r2SCAN with semicore states gives an O atom (bonded to 2 In, 1 Ga and 1 Zn at 1.85 to 2.19 Å) in amorphous InGaZnO4 (defect-free, quenched sample 2) (remark: such values missed their lab check; a learned potential made the glass) a C_Q (e²qQ/h) of ¹⁷O of -2.28 MHz.